Computed values

rev-vdW-DF2 predicts that the band of the O-H stretch of hydrogen-bonded OH bonded to Si (one mode per cell) at the reacting site before the step O-H* + O-Hf(OMe)3* → (O)2Hf(OMe)2* + MeOH (earlier: Hf(OMe)4 monomer binds at O-H and loses OMe as MeOH) on amorphous SiO2 surface with 4.1 OH groups per nm² (1.5 nm² surface cell) (remark: not checked against measurements; one small patch, and a learned potential made the glass) has a surface-normal component of the infrared intensity per cell of 5.3 km/mol.